{"formula": "Ge1 Mn2 Ni3", "sg": "R3̄m, #166", "xc": "rVV10", "density of states within about 0.4 eV of the Fermi energy [states/eV per atom]": 0.711, "spin polarization P close to the Fermi level [%]": -25.42, "maximum local spin moment [μ_B]": 3.532}
{"formula": "B1 In2 La1 Ru2", "sg": "P4/mmm, #123", "case": "neutral He interstitial, 24-atom cell", "xc": "HSE06 hybrid DFT", "density of states within about 0.4 eV of the Fermi energy [states/eV per atom]": 0.289}